DFT results

monoclinic Na2GeS2 (space group P21/m, No. 11) / r²SCAN / heat of formation: -1.0 eV per atom